r2SCAN predicts that N_O–W_In in InGaZnO4 (P2/m) (with its cations ordered, in its lowest form at each charge) (remark: the supercell may bias an open shell's anisotropy; not checked against measurements) has a change in formation energy per unit tensile biaxial strain in the (001) plane for charge state +1 with the Fermi level at the valence band maximum of 128 meV/% and a dE^f/dε under [100] uniaxial tension, charge state +1, E_F = E_V of 43 meV/%.

r2SCAN predicts that F_O–V_O in ferroelectric orthorhombic HfO2 (in its lowest form at each charge) (remark: the supercell may bias an open shell's anisotropy; not checked against measurements) has a rate of change of formation energy with (001) in-plane biaxial tensile strain at charge 0 of 11 meV/% and a formation energy change per unit tensile strain under [100] uniaxial stress, defect charge 0 of 12 meV/%.

HSEsol gives O_i–O_i in α-quartz SiO2 (P3_221) (in its lowest form at each charge) (remark: the supercell may bias an open shell's anisotropy; not checked against measurements) a change in formation energy per unit tensile biaxial strain in the (001) plane for charge state -1 with the Fermi level at the valence band maximum of -174 meV/%, a dE_f/dε for uniaxial stress ∥ [100] (ε > 0 in tension, q = -1, E_F = E_VBM, min. over orientations) of -111 meV/% and an upper limit over orientations of the formation energy vs. tensile strain slope, uniaxial stress along [100], charge -1, Fermi energy at the valence band edge of -58 meV/%.